Simulation summary

Compound  Symmetry  System  Method  Calculated bandgap energy [eV]  measured
Cu2O  Pn-3m  +3% biaxial strain in the (111) plane  RS-DDH  1.5  unstrained Cu2O (cuprite, Pn-3m): band gap = 2.1 eV
Sb2TlO4F  C2/m  -  HSE06  1.9  -